Within evGW0@PBEsol, K2CaCd2Te4 (space group C2/m) is found to have a calculated smallest direct gap of 2.272 eV.

the magnesium potassium indium sulfide Mg2KInS4 (space group I-42m) was studied in hybrid DFT (HSE06), where its calculated smallest direct gap equals 3.402 eV.